DFT results

Compound & System & Method & Remark & Lower-bound estimate of the decadic logarithm of the uptake-rate ratio of TiN(100) to SiO$_2$ at 150 °C & Lower-bound estimate of the decadic logarithm of the uptake-rate ratio of TiN(100) to SiO$_2$ at 250 °C & Lower-bound estimate of the decadic logarithm of the uptake-rate ratio of TiN(100) to SiO$_2$ at 350 °C & Upper-bound log10 uptake-rate ratio TiN(100)/SiO$_2$ at 150 °C & Upper-bound log10 uptake-rate ratio TiN(100)/SiO$_2$ at 250 °C & Upper-bound log10 uptake-rate ratio TiN(100)/SiO$_2$ at 350 °C \\
\hline
bare TiN(100) vs. amorphous SiO$_2$ (4.1 OH nm⁻²) & initial uptake of (1-ethyl-1,4-cyclohexadiene)(ethylbenzene)ruthenium after the inhibitor pyridine (100 Pa; a full layer wherever it stays), P$_{prec}$ = 10 Pa & transition-state theory on rev-vdW-DF2//r2SCAN+rVV10 (no better than guessing on published processes) & this method missed its lab check on sticking probabilities; first steps on ideal surfaces, not a film's selectivity; one patch of a glass that a learned potential made; the limits are for a further step that takes 1 s or no time; the reference surface relaxed to a lower form; the slab has a lower form; this approach missed its lab check on selectivity; uptake on SiO2 is rough; uptake on TiN(100) may be too low & -73.6 & -59.5 & -49.8 & -67.5 & -51.7 & -42.6 \\